Calculated properties

According to HSE06, MgScRhPt (P-42m) (remark: doubtful: it includes the strain energy of another functional's geometry) has an energy relative to the F-43m order of -5.641 meV/atom.

According to PET-OMat-S (machine-learned potential), HfIrSb (P42/mmc) has an energy relative to the F-43m order of 326.2 meV/atom.

At the WC level, AlYLaMg (P-43m) (remark: doubtful: it includes the strain energy of another functional's geometry) shows an energy relative to the F-43m order of 16.73 meV/atom.

According to r2SCAN, RhRuZrMg (P4/nmm) (remark: doubtful) has an energy relative to the F-43m order of 8.208 meV/atom.

At the PET-OMAD-S (machine-learned potential) level, InCuPdZr (P4/nmm) shows an energy relative to the F-43m order of 6.372 meV/atom.

At the WC level, ZrIrCuAl (P42/mmc) (remark: doubtful: it includes the strain energy of another functional's geometry) shows an energy relative to the F-43m order of 72.96 meV/atom.

At the PET-OMat-S (machine-learned potential) level, AlCoNbLi (P4/nmm) shows an energy relative to the F-43m order of 224.4 meV/atom.

At the LDA level, CoIrZrMg (P-43m) (remark: doubtful: it includes the strain energy of another functional's geometry) shows an energy relative to the F-43m order of 52.39 meV/atom.